Simulation summary

Calculations on ScCp3 adsorbed on Al/Sc-terminated Al3Sc(111) precovered with 6.9 H per nm² (2.03 nm² cell) with rev-vdW-DF2 (remark: the surface itself rearranges; the search may have missed a lower arrangement of the layer) yield a nearest-neighbour C_ads–Sc_surf distance of 2.47 Å, a largest Sc-C bond length inside the adsorbate of 2.52 Å and a r_max(C–C), adsorbate-internal bonds of 1.45 Å.
With hybrid DFT (HSE06), we obtain for B on Al's site next to Y on Al's site in wurtzite AlN [P63mc] (in its lowest form at each charge) (remark: a charge isn't stable at this strain; not checked against measurements) a thermodynamic transition level ε(0/-1) relative to the valence band maximum under +2% biaxial strain in the (001) plane of 5.192 eV.
Calculations on an O atom (neighbours Ga at 1.81 Å (which has 4 O), Ga at 1.89 Å (5 O), Ga at 1.94 Å (5 O)) in am-Ga₂O₃ (defect-free, melt-quenched sample 5, broadened by 1 eV, energy scale aligned to the experimental peak of ZnO) with r2SCAN with a full core hole (remark: such values missed their lab check; a learned potential made the glass) yield a leading-edge position of the O K-edge XAS at σ_abs = 0.25 Mb of 532.23 eV, a center of gravity of the O K-edge absorption from 528 to 548 eV of 539.25 eV, a position of the 1st of 4 absorption peaks at the O K edge of 534.2 eV, an O K-edge XAS peak position (peak 2 of 4) of 537.4 eV, an E_peak (O K-edge absorption, peak 3 of 4) of 540.7 eV and an oxygen K-edge absorption peak energy (4th of 4 peaks) of 547.1 eV.
With rev-vdW-DF2//r2SCAN+rVV10, we obtain for the ligand transfer F* + SiCl4 → Cl* + SiFCl3, which hands Cl to a top Zr atom (originally bonded to 5 F and 3 O; already with 1 Cl in place of as many F) on fluorinated (1̄11) facet of m-ZrO₂ carrying 18.0 F per square nanometre (surface unit cell of 1.33 nm²) (remark: r2SCAN+rVV10 missed its lab check on barriers; a higher saddle may lie on the way; the product has a lower form; the starting surface has a lower form; the surface is metastable, as it has a lower form) an effective barrier including desorption, defined as the largest rise from any state to a later state of 1.45 eV.
With rev-vdW-DF2, we obtain for the NH₃* + F* -> NH₂* + HF* step on the Al-terminated NiAl(100) slab (remark: this method missed its lab check; a lower minimum lies just before the saddle; a reactant or product has no intact minimum) a transition-state energy relative to the separately adsorbed reactants of 1.78 eV.
With r2SCAN ΔSCF on HSE06 geometries, we obtain for a Si atom (bonded to 1 H at 1.72 Å and 4 Si at 2.33 to 2.53 Å; bonded to the added H; 7.4 Å into the Si from the Si/SiO2 interface at the channel's upper face) at interstitial H (charge -1; 7.4 Å into the Si from the Si/SiO2 interface at the channel's lower face) in a stack of ZrO₂ on SiO₂/Si(001) (remark: atoms' shifts narrowly missed their lab check; one small model of the interface; the frozen core made Si's shifts 12% too large in test molecules) a binding-energy shift of the Si 2p photoemission line from its mean position in the defect-free Si interior of -0.43 eV.
With DFT (r2SCAN), we obtain for Pt segregant at the coincidence interface between Mo(110) and β-Si₃N₄(0001) (solute on an Mo site, 1.0 Å from the interface, 1.05 nm²/solute, 15:2 matched surface cells, rotated 19.5°, Si₃N₄ strained by 3.6%/1.5%) (remark: not checked against measurements; an idealized interface, with no sites tried inside the Si3N4) an energy of the segregated solute minus that of the solute on a substitutional site in bulk Mo of -0.56 eV.
Calculations on the reaction Ge-O-H* + SiMe3(NMe2) → Ge-O-SiMe3* + HNMe2 (next cycle's ligand exchange; following O-H* + GeCl4 → O-GeCl3* + HCl and then O-GeCl3* + H2O → O-GeCl2(OH)* + HCl and then O-GeCl2(OH)* + H2O → O-GeCl(OH)2* + HCl and then O-GeCl(OH)2* + H2O → O-Ge(OH)3* + HCl; the grafted Ge is bonded to one O of the surface) on hydroxylated α-cristobalite SiO₂(101) (single silanols, 4.9 OH/nm²) (1.63 nm² surface cell) with r2SCAN+rVV10 (remark: charges from the smooth valence density) yield a Bader charge on the reacting O atom in the transition state of -1.30 e, a Bader charge on the reacting H atom in the transition state of 0.51 e, a Bader charge on the reacting Si atom in the transition state of 2.83 e and a Bader charge on the reacting N atom in the transition state of -1.38 e.
Calculations on a Zn atom (bonded to 4 O; to 5 O without the defect; 2.36 Å from the defect) at an O vacancy (charge 0; the missing O was bonded to 4 Zn; nearest metals Zn at 1.5 Å, Zn at 1.7 Å, Zn at 2.4 Å, Zn at 2.9 Å and Zn at 3.0 Å) in amorphous Ga-Zn oxide (Ga:Zn = 1:5) with LAK on r2SCAN geometries (remark: such values missed their lab check; a learned potential made the glass; includes a lasting rearrangement of the glass) yield a ⁶⁷Zn quadrupolar coupling constant C_Q of -23.2 MHz.
Calculations on the reaction OH* + EtSH → SEt* + H2O (surface group's replacement) on hydroxylated α-Al₂O₃(0001) with 15.3 bridging OH/nm² (surface cell area 1.37 nm²) with ωB97M-V//r2SCAN+rVV10 (remark: not checked against measurements; a lower path may exist; the path ends above the lowest product, and the step's own rise may be far lower; the product isn't quite the equation's) yield an energetic span of the reaction path, desorption included (largest rise from any state to a later one) of 3.02 eV.
With hybrid DFT (HSE06), we obtain for Sc on Hf's site next to interstitial H in HfO2 [Pca21] (charge -1, spin 1/2, about C1 symmetry, nucleus: O with 4 Hf at 2.11 to 2.27 Å, 2.7 Å from the atom with the most spin) (remark: this charge is never the stable one; the electron may be partly the host's own) a ¹⁷O HFC principal value Aii (lowest in magnitude) of -14.5 MHz, a ¹⁷O HFC principal value Aii (second largest in magnitude) of -14.8 MHz, a principal component of A(¹⁷O) with the largest absolute value of -39.0 MHz and an A_iso^core(¹⁷O) of 5.84 MHz.
With PBEsol (partly with r2SCAN force constants) + T-matrix and Boltzmann transport, we obtain for Au on Zn's site in ZnInGaO4 [R3m] (ordered model, charge +1, no free-carrier scattering, 1e20 defects/cm³) (remark: the same calculation in r2SCAN missed its lab check on dopants that give free carriers; the defect's scattering is probably a little low; the real, disordered material conducts heat much less well) a mean defect-induced phonon scattering rate at 1.5 THz of 7.8 ns⁻¹.
With HISS, we obtain for a vacancy on the gallium sublattice next to an indium-for-gallium substitution in gallium(III) nitride (total spin moment of 2 μB in the -1 charge state and 1 μB in the -2 charge state, with a metastable structure in the -2 charge state) a mass-weighted atomic displacement between the relaxed -1 and -2 charge states of 1.73 amu^½ Å and a peak atomic displacement for the -1/-2 charge-state pair of 0.11 Å.
Calculations on a recoil event initiated on the gallium sublattice of InGaAs₂ (ZB with CuAu ordering, 4 As nearest neighbours, 144-atom cell, 0 K, PKA direction ~3° off [111], 5° off the nearest-neighbour bond, straight-line miss distance 0.2 Å at the As atom 2.5 Å ahead, single run at 13.1 eV) with DFT (r2SCAN) (remark: not checked against measurements) yield a stored energy E_stored of the displacement damage after structural relaxation of 3.52 eV.
Calculations on one impact of a neutral 15 eV Ar atom on Cl-modified Si(100) (10.2 Cl nm⁻² added to the bare p(2×2) buckled-dimer reconstruction) (normal incidence, aimed 0.1 Å from the highest atom (Cl), path passing 0.10 Å from Cl 1.0 Å above the top and 1.68 Å from Si at the top, slab at 0 K, at peak force on the projectile) with r2SCAN molecular dynamics (remark: one trajectory, not a mean) yield a net force on the projectile of 20.5 eV/Å, a projectile–nearest Cl distance of 1.84 Å, a projectile depth below the topmost host atom (negative if above) of -2.67 Å and an instantaneous projectile kinetic energy of 4.92 eV.
Calculations on Zn_4 adsorbed on a 2D h-BN monolayer (lowest-energy structure found, unreacted with the surface) with rev-vdW-DF2 (remark: the same calculation in r2SCAN+rVV10 missed its lab check) yield an Eb/n relative to isolated adatoms (positive = attractive) of 0.14 eV, a binding energy of one atom to the rest of the adsorbed cluster, relative to an isolated adatom (positive if bound) of 0.38 eV, a ΔE per atom relative to bulk metal of 0.84 eV, an Eb = (E_slab + n E_atom − E_cluster/slab)/n of 0.26 eV and a fragmentation energy into adsorbed clusters of 2 and 2 atoms of 0.50 eV.
Calculations on polar orthorhombic (Pca21) ZrO2 with Ba on 6.25% of the cation sites and compensating vacancies on 3.12% of the O sites ((001) film at -2% biaxial strain, one quasi-random Zr30Ba2O62 cell, lowest unconstrained path found for polarization reversal in 32 formula units) with r2SCAN+rVV10 yield a cell volume per cation at the saddle point of 33.62 Å^3 and a theoretical band-gap energy (at the transition state) of 4.1 eV.
With HSE06 on r2SCAN geometries, we obtain for a Ga atom (bonded to 4 O at 1.81 to 1.95 Å) in amorphous In-Ga oxide (In:Ga = 2:1) (defect-free, quenched sample 7) (remark: such values missed their lab check; a learned potential made the glass; the sign means little, as η is near 1) a ⁷¹Ga QCC (C_Q) of -22.5 MHz.
Calculations on an O atom (bonded to 4 Zn; to 3 Zn without the defect; 3.85 Å from the defect) at interstitial H (charge -1; as a hydroxyl; nearest metals Ga at 2.3 Å, Ga at 2.5 Å, Ga at 2.5 Å, Zn at 3.0 Å and Zn at 3.5 Å) in amorphous oxide of Ga and Zn in the atomic ratio 1:2 with DFT (r2SCAN) (remark: such values missed their lab check; a learned potential made the glass; metals trap two of the electrons, and in HSE06 such forms are almost never as stable as charge +1) yield a nuclear quadrupole coupling constant C_Q of ¹⁷O of 1.83 MHz and a quadrupolar asymmetry parameter ηQ of 0.46.
Calculations on N_i beneath the ferromagnetic Co(0001) surface (N adlayer at 10.5 at./nm² (5 at./cell), most weakly held atom buried at its energetically preferred site 2.15–4.3 Å down, rest of the layer still on the surface) with RPBE on rescaled rev-vdW-DF2 geometries (remark: the same calculation in rev-vdW-DF2 missed its lab check on pure metals) yield an energy relative to the adsorbed state N* of -0.01 eV.
Calculations on an O atom (bonded to 2 Ga and 1 Zn at 1.87 to 2.02 Å) in amorphous Ga-Zn oxide (Ga:Zn = 1:1) (defect-free, quenched sample 6) with HSE06 on r2SCAN geometries (remark: such values missed their lab check; a learned potential made the glass) yield a nuclear quadrupole coupling constant C_Q of ¹⁷O of 5.77 MHz.
With LAK on r2SCAN geometries, we obtain for an O atom (bonded to 3 Ga; 2.43 Å from the defect) at interstitial H (charge -1; as H on metal; nearest metals Ga at 1.6 Å, Ga at 1.7 Å, Ga at 2.7 Å, Ga at 3.1 Å and Ga at 3.1 Å) in amorphous oxide of In and Ga in the atomic ratio 1:5 (remark: such values missed their lab check; a learned potential made the glass; usually not the lowest form at this charge) a nuclear quadrupole coupling constant C_Q of ¹⁷O of 6.25 MHz.
With hybrid DFT (HSE06), we obtain for a fluorine-for-oxygen substitution next to a fluorine-for-oxygen substitution in zircon (ZrSiO₄) (charge +1, spin 1/2, about C2 symmetry, nucleus: Zr with 6 O at 2.14 to 2.33 Å and 2 F at 2.32 Å, with the most spin) (remark: hardly checked against measurements for such a metal; this charge is never the stable one; much of the isotropic part may be the PAW potential's error; the isotropic part is numerically unsure by about 3 MHz; the orbital term is left out, and may be large; the isotropic part lacks core polarization) a smallest-magnitude principal value of the ⁹¹Zr hyperfine tensor of 134 MHz, a ⁹¹Zr principal hyperfine coupling constant of intermediate magnitude of 147 MHz and a ⁹¹Zr hyperfine interaction tensor eigenvalue of greatest magnitude of 222 MHz.
With DD-PBE0, we obtain for interstitial H in amorphous In-Si oxide (In:Si = 14:1) (mean over sites) (remark: a learned potential made the glass; not checked against measurements; some of its traps are shallow in r2SCAN, and may ionise in a larger cell) a reaction energy ΔE for converting the hydride to OH beside two trapped electrons in the -1 charge state of -0.45 eV.
Calculations on Cl on O's site in amorphous In-Ga-Zn oxide (In:Ga:Zn = 4:1:1) with DFT (r2SCAN) (remark: a learned potential made the glass; not checked against measurements; a lower hop is often missed; one hop doesn't show how mobile it is; the sites that gave a value needn't be typical) yield a site-to-site standard deviation of the lowest single-hop migration barrier of Cl in charge state +1 of 0.96 eV.
With CCSD(T)//ωB97X-D3(BJ), we obtain for gaseous ReOF4 (name: tetrafluorooxorhenium) (remark: not checked against measurements; a large triples correction) a vertical ionisation energy (VIE) of 10.84 eV.
Calculations on a cobalt-for-silicon substitution in disilicon dinitride oxide [Cmc2₁, No. 36] (charge +1, spin 3, about C1 symmetry, nucleus: Co with 1 O at 1.74 Å and 3 N at 1.80 to 1.91 Å, part of the defect and with the most spin) with hybrid DFT (HSE06) (remark: transition-metal guests' couplings missed their lab check; the orbital term is left out, and may be large) yield a ⁵⁹Co HFC principal value Aii of least magnitude of -69.5 MHz, an intermediate-magnitude principal value of the ⁵⁹Co hyperfine tensor of -114 MHz, a ⁵⁹Co A-tensor principal component (largest in magnitude) of -127 MHz and a core-polarization contribution to the isotropic hyperfine coupling of ⁵⁹Co of -127 MHz.
Calculations on the Co_Cu–Co_Cu defect pair in copper [Fm3̄m, No. 225] (periodic simulation cell of 108 sites) with PBEsol on rescaled r2SCAN geometries (remark: the same calculation in r2SCAN missed its lab check on indium's pairs in Cu and Ag) yield an E_bind for the most energetically favourable geometry found (positive if bound) of 0.179 eV.
With PBE0-D3(BJ)//ωB97X-D3(BJ), we obtain for the gas-phase ligand exchange MoOF4 + SiCl4 → MoOClF3 + SiCl3F (remark: not checked against measurements) a ΔHr(T = 298 K) of -30.9 kJ mol⁻¹.
With PBEsol ΔSCF on r2SCAN geometries, we obtain for As on B's site next to As on B's site in cubic BAs [F-43m] (charge 0, atom: As with 2 B at 1.97 Å and 4 As at 2.39 to 2.79 Å, bonded to the defect's own As) (remark: such values missed their lab check; one k-point can split like atoms by about 0.3 eV; less sure, as charge may have moved towards the hole) an As 3d XPS chemical shift relative to the defect-free host of -1.31 eV.
Calculations on BP:Se (F-43m, [Se] = 2.7×10²¹ cm⁻³, 6.25% of the P sublattice) (periodically doped with neutral impurities, r2SCAN cell parameters from before doping) with DFT (r2SCAN) (remark: not checked against measurements) yield an average linear lattice strain if the cell were allowed to relax of 0.379 %, a linear lattice strain per unit dopant concentration of 1.42 Å^3 and a theoretical energy gap change attributable purely to doping-induced lattice strain of 0.016 eV.
With DFT (PBEsol), we obtain for the band of the antisymmetric deformation of CH3 bonded to N (mixed with the umbrella of CH3 bonded to N; 12 modes per cell) at the reacting site after the step Si-H* + Hf(NMe2)4 → Si-Hf(NMe2)3* + HNMe2 on 4H-SiC(0001):H (1 H per top Si) (1.0 nm² supercell) (remark: the product may have lower forms) an intensity-weighted harmonic frequency ΣI_iω_i/ΣI_i of 1410 cm⁻¹.